{"compound": "UOsSn", "space_group": "#216", "method": "PBE", "crystallographic density Dx [g/cm^3]": 12.88, "energy relative to competing phases [meV atom⁻¹]": 262, "cohesive energy (E_coh) [eV per atom]": 5.85, "density of states at the Fermi level [per eV per atom]": 1.75}
{"compound": "KNaNi2F6", "space_group": "R32", "method": "r²SCAN+rVV10", "crystallographic density Dx [g/cm^3]": 4.04, "energy relative to competing phases [meV atom⁻¹]": 29, "cohesive energy (E_coh) [eV per atom]": 4.33}